half-Heusler IrMnSb, +2.25% biaxial strain in the (111) plane by WC → magnetic moment 1.03 μB/atom [measured: unstrained IrMnSb (C1_b half-Heusler, F-43m): saturation moment per atom 1.27 μB]